Cu5 O1 Se2 (P2₁/m), substitutional P impurity at the Se site, 1 in every 8 substituted by LDA (remark: doubtful: it includes the strain energy of another functional's geometry) → energy of substitution 0.16 eV
S3 Sb2 Se1 (Cm) by rVV10 → mixing enthalpy with respect to C2/m SbSe₂ and C2/m SbS₂ -0.474 meV atom⁻¹